First-principles data

H2O adsorbed on bare β-Si3N4(0001), coverage 0.67 per nm², intact by RPA@PBEsol//r²SCAN+rVV10 (remark: not checked against measurements; the search probably missed a loosely bound state; the surface is metastable, as it has a lower form; at best metastable, as a reacted form is lower in r2SCAN+rVV10) → adsorption energy (negative if bound) 1.38 eV
tetragonal (P42/nmc) HfO2:La,F with La at a cation-site fraction of 12.5% and F at an anion-site fraction of 6.25%, zero stress, one Hf28La4O60F4 special quasirandom structure (SQS) by r²SCAN+rVV10 (remark: the tetragonal cell is distorted, and is tetragonal only on average) → effective coordination number of La 7.9, mean bond length of La 2.438 Å, effective coordination number of Hf 6.7, mean bond length of Hf 2.137 Å, effective coordination number of O 3.3, mean bond length of O 2.152 Å
gaseous AsH2(OEt), name: ethoxyarsine by ωB97M-V//ωB97X-D3(BJ) (remark: not checked against measurements; the ion is at best metastable) → adiabatic electron affinity -0.38 eV, anion vertical detachment energy 0.81 eV
gaseous WMe6, name: hexamethyltungsten by ωB97M-V without VV10//ωB97X-D3(BJ) → dipole moment 1.17 D
cubic diamond (C), substitutional Cu dopant, charge -2, spin 1/2, about Cs symmetry, nucleus: Cu with 6 C at 1.78 to 2.49 Å, part of the defect and with the most spin by PBEsol on HSE06 geometries (remark: not checked against measurements) → quadrupole coupling eQVzz/h of ⁶³Cu -120 MHz
amorphous Ga-Zn mixed oxide with a molar Ga-to-Zn ratio of 1:2, Ga atom (bonded to 4 O; 3.89 Å from the defect) at interstitial H (charge -1; as H on metal; nearest metals Zn at 1.6 Å, Zn at 1.7 Å, Zn at 2.9 Å, Ga at 3.0 Å and Zn at 3.2 Å) by r²SCAN (remark: such values missed their lab check; a learned potential made the glass; usually not the lowest form at this charge) → quadrupole coupling C_Q of ⁷¹Ga -9.9 MHz, field-gradient asymmetry η 0.58
V_O defect in the interface region of a-HfO2 on a-InGa3Zn2O8, 5.8 Å deep in a-HfO2, measured from interface 1 by HSE06 (remark: one site in one model; shallow levels aren't counted; a lower structure may be missing) → stable charge across the gap of amorphous InGa3Zn2O8 2 e
clean Mo(110), reaction Ta(NtBu)(NMe2)3 → Ta(NtBu)(NMe2)2* + NMe2* (Ta(NtBu)(NMe2)3 = (tert-butylimido)tris(dimethylamido)tantalum), cell footprint 1.12 nm² by RPBE//r²SCAN+rVV10 (remark: r2SCAN+rVV10 missed its lab check on barriers) → activation barrier (from the adsorbed state) 0.10 eV, transition-state energy (relative to the separated reactants) 0.11 eV